At the GGA-PBEsol level, La3NPSb [P21/m] (remark: without LO-TO splitting) shows a highest phonon wavenumber at q = 0 (without LO–TO splitting) of 514 1/cm. According to r²SCAN, the (100) face of orthorhombic PbTi2O5 (lead titanium oxide) [Pmmn] (3.7 Å thick layer) has a computed smallest direct gap of 3.650 eV. According to PET-OMat-S (machine-learned potential), substitutional Hf on the Zr site (Hf(Zr)) in tetragonal Mg2ZrRh4Ge (magnesium zirconium rhodium germanide) [P4/mmm] (1 out of 4) has a substitution energy E_sub of -0.27 eV. According to GAM, orthorhombic Sc3GaO (scandium gallium oxide) [Cmcm] (remark: doubtful: it includes the strain energy of another functional's geometry) has an E_form of -1.28 eV/atom. At the GGA-PBEsol level, substitutional O on the N site (O(N)) in tetragonal MgSc2InN (magnesium scandium indium nitride) [P4/mmm] (1 out of 8) shows a substitution energy E_sub of -2.32 eV. At the HSE level, a neutral Si interstitial in LaV2Si2C [P4/mmm] (24-atom cell) shows a density of states N(E) averaged over approximately EF ± 0.4 eV of 0.349 states/eV per atom. At the r2SCAN+rVV10 level, Li4Ta7Nb5O32 [P1] shows an E_form of -3.01 eV/atom. According to HSE, substitutional Mo on the Y site (Mo(Y)) (site 2 of 2) in tetragonal YSi3 (yttrium silicide) [I4/mmm] (with 25% molybdenum) has a density of states N(E) averaged over approximately EF ± 0.4 eV of 0.319 states/eV per atom. According to GGA-PBEsol, substitutional Hg on the Al site (Hg(Al)) (site 6 of 6) in trigonal CoCu3Al6 intermetallic [P3m1] (1 out of 18) (remark: doubtful) has a substitution energy E_sub of 0.82 eV. According to r²SCAN, the (100) surface of ZnIn2GeN4 [I-42m] (11.9 Å film) has a mean nearest-neighbor separation of 1.940 Å, a height difference between the highest and lowest nuclei in the film of 11.49 Å and a closest atom–atom distance of 1.827 Å. According to DFT-LDA, Ge substituting for Sb in Mg2InSbN4 [Pmn21] (1 in 4) (remark: doubtful: it includes the strain energy of another functional's geometry) has a substitution energy E_sub of 0.42 eV. At the GGA-PBEsol level, orthorhombic FeRhAs2 (iron rhodium arsenide) [Pmn21] shows a volume of 14.1 Å3/atom.